At the r2SCAN+rVV10, without spin-orbit coupling, at 300 K level, SiAs4S8 (F-43m) shows an electron density-of-states effective mass of 0.92 mₑ and a hole DOS mass of 2.79 mₑ.